Simulation summary

r2SCAN meta-GGA run on Ni₂Co₂Fe₃Mn [C222] (remark: doubtful: it relaxed to a cell whose proportions differ from the given one's by over 8%) finished: calculated band gap Eg = 0.00 eV